Simulation summary

Compound	Symmetry	System	Method	Remark	Result
GaAs	F-43m	Au replacing Ga at a full screw dislocation, Burgers vector 1/2⟨110⟩, line along ⟨110⟩, core structure: glide set, reconstructed with a double period, one defect per 16.0 Å of line	HSE06 on r2SCAN geometries	the same calculation in r2SCAN missed its lab check in Si	binding energy to the dislocation (positive if they attract, Fermi level 0.17 eV above the valence band) 1.59 eV; binding energy to the dislocation (positive if they attract, Fermi level 1.16 eV above the valence band) 0.67 eV
SiC	P63mc	Ge on Si's site at the threading edge (a-type) dislocation, 4H polytype, Burgers vector 1/3⟨11-20⟩, line along [0001], glide plane (1-100), lowest core structure found, one defect per 10.1 Å of line	r2SCAN meta-GGA	this method missed its lab check in Si; may not be converged with the cell's size; a better reconstructed core would probably bind less	binding energy to the dislocation (positive if they attract, charge 0) 0.62 eV
Si	Fd-3m	tungsten interstitial at the 90° Shockley partial, Burgers vector 1/6⟨112⟩, line along ⟨110⟩, glide plane (111), core structure: glide set, with the single-period reconstruction, one defect per 15.4 Å of line	HSE06 on r2SCAN geometries	the same calculation in r2SCAN missed its lab check	binding energy to the dislocation (positive if they attract, charge 0) 0.87 eV; binding energy to the dislocation (positive if they attract, charge +1) 0.81 eV